Calculated properties

## IrPdNi4Ge4Si2 [I4mm]
HSE06 results
mean atomic volume: 13.7 Å3/atom

## Tl2Al3P3S3 [Pmm2]
N12 results
mean atomic volume: 23.3 Å3/atom

## CuCr4AlSe8 [F-43m], uniaxially strained by -2% along [110]
HSE06 results
calculated energy band gap: 0.83 eV

## Ga4SbAs3 [Cmc21]
r2SCAN results
mean atomic volume: 24.2 Å3/atom

## Cu2SnTe3 [Imm2]
r2SCAN results
mean atomic volume: 28.7 Å3/atom

## TiPtAu7 [Imm2]
PBEsol results
remark: doubtful: it relaxed to a cell whose proportions differ from the given one's by over 8%
calculated energy band gap: 0.00 eV

## Pt2Se3 [R-3m], -3% biaxial strain in the (0001) plane
r2SCAN+D3(BJ) results
cell parameter a: 3.626 Å
unit-cell parameter c: 52.38 Å
crystallographic density D_x: 10.47 g/cm3
mean nearest-neighbour distance: 2.462 Å
minimum first-shell distance around Se: 2.416 Å
d_max from Se to its first coordination shell: 2.494 Å

## Na3CrH6 [C2/m]
PBEsol results
E_form: -0.15 eV/atom

## cinnabar-type HgSe, external pressure of 2 GPa
r2SCAN+D3(BJ) results
volume change: -6.174 %

## Nb2WAl [P4/mmm]
PET-MAD-S 1.6 (machine-learned potential) results
G_VRH: 68.29 GPa
isotropic Young's modulus in the Voigt–Reuss–Hill (VRH) scheme: 179.7 GPa
elastic stiffness c11: 252.5 GPa
elastic stiffness c12: 117.3 GPa
elastic stiffness c13: 127.2 GPa
elastic stiffness c33: 218.1 GPa

## rock-salt HgO [Fm-3m], started as rocksalt
r2SCAN results
power reflection coefficient at 589 nm: 28.77 %
index of refraction at 589 nm: 2.843
extinction coefficient at 589 nm: 1.094
index of refraction at 193 nm: 1.382
extinction coefficient at 193 nm: 1.422
measured: HgO (yellow, Pnma): refractive index = 2.37

## Ti4O5 [I4/m], +1% biaxial strain in the (001) plane
HSE12s results
calculated energy band gap: 0.00 eV

## Nb6Mo [R-3]
TM results
N(E) within ~0.2 eV of E_F: 1.230 states/eV per atom

## Ba3RuO6 [C2/m]
PBEsol results
net magnetization: 0.20 μB/atom

## Ba2CaNAs [P4/mmm], cell parameters taken from Sr2CaNAs
LDA results
N(E) within ~0.2 eV of E_F: 0.234 states/eV per atom

## AsOF [P21], (010)-plane biaxial strain: +1%
AK13 results
directionally averaged hole effective mass (harmonic mean): 2.183 m₀

## Lu2Cr2C3 [C2/m], (100)-plane biaxial strain: +0.8%
r2SCAN results
mean atomic volume: 12.8 Å3/atom

## Nb2CrFe3 [P63/mmc], +2.4% uniaxial strain along [0001]
PBEsol results
N(E) within ~0.4 eV of E_F: 1.351 states/eV per atom
spin polarization around the Fermi energy: -11.58 %
largest local spin magnetic moment μ_spin: 0.831 Bohr magnetons
strain energy per atom: 6.343 meV per atom
tension-positive uniaxial stress: 6.628 GPa

## Sr3SnS [Pm-3m]
optB86b-vdW results
calculated energy band gap: 0.00 eV

## PbGe3SSe3 [Cm]
PET-OMat-S (machine-learned potential) results
mean atomic volume: 25.1 Å3/atom

## Pb6GeSi5 [P3m1]
PET-MAD-S 1.6 (machine-learned potential) results
elastic stiffness c44: 15.93 GPa
Poisson's ratio (Voigt–Reuss–Hill average): 0.331
longitudinal sound speed in the polycrystalline material: 3.241 km s⁻¹
polycrystalline shear wave velocity: 1.627 km s⁻¹
Debye temperature from elastic constants: 174.2 K

## MnAl2Ge [Cmcm], spins alternating (001) planes
LDA results
mean atomic volume: 14.1 Å3/atom

## CoNi4 [I4/m], strained +4.5% in shear between [110] and [001]
LDA results
N(E) within ~0.2 eV of E_F: 1.273 states/eV per atom
spin polarization around the Fermi energy: -72.98 %
largest local spin magnetic moment μ_spin: 1.662 Bohr magnetons
strain energy per atom: 10.92 meV per atom
shear stress σ_s: 7.779 GPa

## Ni2AuIn [Fm-3m]
r2SCAN results
cell parameter a: 6.128 Å
crystallographic density D_x: 12.39 g/cm3
mean nearest-neighbour distance: 2.654 Å

## Na2ZnGeTe4 [I-4], on the lattice of Na2ZnSnTe4
PBEsol results
remark: doubtful: it relaxed to a cell whose proportions differ from the given one's by over 8%
electron effective mass m*: 1.37 m₀

## NaSrSbCl6 [P312]
BLYP results
electron effective mass m*: 1.42 m₀

## CeCu2Pb2 [I4/mmm]
HSE06 results
remark: doubtful: the cells may be in different spin or electronic states, so their differences needn't come from the stated change
E_form: -0.43 eV/atom

## Mn5C3 [I4/mcm]
PBEsol results
mean atomic volume: 8.0 Å3/atom

## Pb4SnS3Se2 [I4/mmm]
N12 results
elastic stiffness c33: 121.2 GPa
elastic stiffness c44: 18.37 GPa
Poisson's ratio (Voigt–Reuss–Hill average): 0.260
longitudinal sound speed in the polycrystalline material: 3.500 km s⁻¹
polycrystalline shear wave velocity: 1.992 km s⁻¹
Debye temperature from elastic constants: 219.9 K

## C6H8N2O2 [P21/c]
DD-RSH-CAM results
calculated energy band gap: 4.77 eV

## ScTiSnN [P-3m1]
r2SCAN results
E_form: -1.29 eV/atom

## BaSr3SeTe3 [Amm2], (010)-plane biaxial strain: +2%
GLLB-SC results
calculated energy band gap: 3.60 eV